gaseous Te(NH2)(NHtBu), name: amido(tert-butylamido)tellurium
functional: ωB97X-D3(BJ)
Te Hirshfeld charge: 0.21 e
Hirshfeld charge of the amido ligand: -0.11 e
summed Hirshfeld atomic charges of the tert-butylamido ligand: -0.10 e